- monoclinic RuV₂NbO₈ (space group No. 8): PBEsol unit cell dimension a 12.11 angstrom, b-axis lattice constant 3.870 angstrom, unit cell dimension c 6.405 angstrom, theoretical density 4.904 g/cm³, average distance from each atom to its closest neighbor 1.835 angstrom, conventional unit cell angle β 107.0 °
- orthorhombic Mg₂SiO₄ (space group No. 55), P = 7.5 GPa: HSE06@PBE theoretical lowest direct band-gap energy E_dir 6.934 eV [experimental value: Mg2SiO4 (forsterite, Pnma) at ambient pressure: band gap = 8.8 eV]
- hexagonal TiAl (space group No. 187), biaxially strained by -1.6% in the (112̄0) plane: PBE strain along the (112̄0) plane normal 2.494 %
- orthorhombic ordered Sn₀.₂₅Si₀.₇₅O₂ (space group No. 65): PBEsol minimum optical phonon frequency ω_min at the Γ point (imaginary modes negative) 172.9 cm⁻¹